First-principles data

[r2SCAN+rVV10] isolated F adatom on Mg(0001): distance to the nearest Mg atom (at the easiest hop's saddle) = 1.92 Å, height above the clean surface's outermost atom (at the easiest hop's saddle) = 1.08 Å, magnitude of its Hirshfeld spin moment (at the easiest hop's saddle) = 0.00 μB